With PBEsol on HSE06 geometries, we obtain for Tc on Al's site in α-Al2O3 (space group R-3c) (charge +1, spin 3/2, about C3 symmetry, nucleus: Al with 6 O at 1.82 to 2.05 Å, 2.72 Å from the atom with the most spin) (remark: the isotropic part lacks core polarization) a ²⁷Al Fermi contact coupling A_iso of 1.74 MHz and a ²⁷Al anisotropic hyperfine constant b (A∥ = a + 2b) of 0.76 MHz.